Calculations on (dimethylamino)dimethyl(octyl)silane adsorbed on amorphous SiO2 with 4.1 OH/nm² (2.90 nm² supercell) with transition-state theory on ωB97M-V//r2SCAN+rVV10 (remark: not checked against measurements; crowded by its periodic images; one patch of a glass that a learned potential made; the slab has a lower form) yield an Arrhenius E_a for molecular desorption at 250 °C of 1.26 eV, a log10 of the rate coefficient for molecular desorption in s⁻¹ at 150 °C of 5.0, a log10 of the rate coefficient for molecular desorption in s⁻¹ at 250 °C of 7.9, a log10 of the rate coefficient for molecular desorption in s⁻¹ at 350 °C of 9.8 and a log10 of the rate coefficient for molecular desorption in s⁻¹ at 450 °C of 11.2.

Calculations on phenylphosphonic acid adsorbed on amorphous HfO2 with 6.7 OH/nm² (1.19 nm² supercell) with transition-state theory on HSE06-D3(BJ)//r2SCAN+rVV10 (remark: not checked against measurements; one patch of a glass that a learned potential made) yield an Arrhenius E_a for molecular desorption at 250 °C of 2.21 eV, a log10 of the rate coefficient for molecular desorption in s⁻¹ at 150 °C of -6.2, a log10 of the rate coefficient for molecular desorption in s⁻¹ at 250 °C of -1.2, a log10 of the rate coefficient for molecular desorption in s⁻¹ at 350 °C of 2.2 and a log10 of the rate coefficient for molecular desorption in s⁻¹ at 450 °C of 4.7.

With transition-state theory on HSE06-D3(BJ)//r2SCAN+rVV10, we obtain for H2O adsorbed on a full inhibitor layer of aniline (bound by aniline + OH* → C6H6N* + H2O; 3.9 per nm²) on amorphous Ta2O5 with 4.7 OH/nm² (1.27 nm² supercell) (remark: r2SCAN+rVV10 missed its lab check on layers' densities and losses; one patch of a glass that a learned potential made; the slab has a lower form) an Arrhenius E_a for molecular desorption at 250 °C of 0.68 eV, a log10 of the rate coefficient for molecular desorption in s⁻¹ at 150 °C of 8.0, a log10 of the rate coefficient for molecular desorption in s⁻¹ at 250 °C of 9.6, a log10 of the rate coefficient for molecular desorption in s⁻¹ at 350 °C of 10.6 and a log10 of the rate coefficient for molecular desorption in s⁻¹ at 450 °C of 11.3.

With transition-state theory on optB88-vdW//r2SCAN+rVV10, we obtain for tris(acetylacetonato)ruthenium adsorbed on amorphous Si3N4 with 4.3×10¹⁴ cm⁻² NH2 and 4.3×10¹⁴ cm⁻² NH (2.33 nm² supercell) (remark: not checked against measurements; one patch of a glass that a learned potential made; the slab has a lower form) an Arrhenius E_a for molecular desorption at 250 °C of 1.25 eV, a log10 of the rate coefficient for molecular desorption in s⁻¹ at 150 °C of 5.4, a log10 of the rate coefficient for molecular desorption in s⁻¹ at 250 °C of 8.3, a log10 of the rate coefficient for molecular desorption in s⁻¹ at 350 °C of 10.2 and a log10 of the rate coefficient for molecular desorption in s⁻¹ at 450 °C of 11.6.

Calculations on tetrakis(dimethylamido)hafnium adsorbed on a full inhibitor layer of CF3COOH (bound by CF3COOH → C2OF3* + O* + ½ H2; 3.4 per nm²), less one molecule per cell, on bare W(110) (1.48 nm² cell) with transition-state theory on r2SCAN+rVV10 (remark: not checked against measurements; the adsorbed precursor is ionized, so this holds only at about one per cell; with estimated vibrations) yield an Arrhenius E_a for molecular desorption at 250 °C of 1.34 eV, a log10(A_des / s⁻¹) for molecular desorption at 250 °C of 19.1, a log10 of the rate coefficient for molecular desorption in s⁻¹ at 150 °C of 3.1, a log10 of the rate coefficient for molecular desorption in s⁻¹ at 250 °C of 6.2 and a log10 of the rate coefficient for molecular desorption in s⁻¹ at 350 °C of 8.2.

Calculations on (benzene)(1,3-cyclohexadiene)ruthenium adsorbed on a full inhibitor layer of aniline (bound by aniline → C6H6N* + ½ H2; 1.9 per nm²), less one molecule per cell, on bare Ru(0001) (1.57 nm² cell) with transition-state theory on rev-vdW-DF2//r2SCAN+rVV10 (remark: not checked against measurements; with estimated vibrations) yield an Arrhenius E_a for molecular desorption at 250 °C of 2.55 eV, a log10 of the rate coefficient for molecular desorption in s⁻¹ at 150 °C of -12.3, a log10 of the rate coefficient for molecular desorption in s⁻¹ at 250 °C of -6.4 and a log10 of the rate coefficient for molecular desorption in s⁻¹ at 350 °C of -2.5.

With transition-state theory on rev-vdW-DF2//r2SCAN+rVV10, we obtain for acetic acid adsorbed on bare C54-phase TiSi2(001) (1.57 nm² supercell) (remark: not checked against measurements; includes a rearrangement of the surface; the slab has a lower form) an Arrhenius E_a for molecular desorption at 250 °C of 2.00 eV, a log10 of the rate coefficient for molecular desorption in s⁻¹ at 150 °C of -4.1, a log10 of the rate coefficient for molecular desorption in s⁻¹ at 250 °C of 0.5, a log10 of the rate coefficient for molecular desorption in s⁻¹ at 350 °C of 3.6 and a log10 of the rate coefficient for molecular desorption in s⁻¹ at 450 °C of 5.8.

With transition-state theory on optB88-vdW//r2SCAN+rVV10, we obtain for tricarbonyl(trimethylenemethane)ruthenium adsorbed on a full inhibitor layer of acetic acid (bound by AcOH + OH* → C2H3O2* + H2O; 4.1 per nm²) on amorphous MoO3 with 4.1 OH/nm² (model of the native oxide on Mo) (1.46 nm² supercell) (remark: not checked against measurements; a structure isn't fully relaxed; one patch of a glass that a learned potential made; the reference layer relaxed to a lower form; with estimated vibrations) an Arrhenius E_a for molecular desorption at 250 °C of 0.63 eV, a log10 of the rate coefficient for molecular desorption in s⁻¹ at 150 °C of 10.0, a log10 of the rate coefficient for molecular desorption in s⁻¹ at 250 °C of 11.5 and a log10 of the rate coefficient for molecular desorption in s⁻¹ at 350 °C of 12.4.